{"formula": "HgThMoSe6", "sg": "P21", "xc": "r²SCAN+rVV10", "density [g/cm³]": 7.28, "energy above competing phases [meV/atom]": 90, "cohesive energy [eV/atom]": 4.17, "states at Fermi level [per eV per atom]": 0.03}
{"formula": "monoclinic PdTe2O5", "sg": "C2/c", "case": "(100) slab", "xc": "r²SCAN+rVV10", "surface energy [J/m²]": 0.3}
{"formula": "monoclinic TaVGe2", "sg": "P21/m", "xc": "r2SCAN", "volume [Å³ per atom]": 16}
{"formula": "BiSbCl8", "sg": "Pnma", "case": "(101) surface", "xc": "r2SCAN", "ionization potential [eV]": 8.3}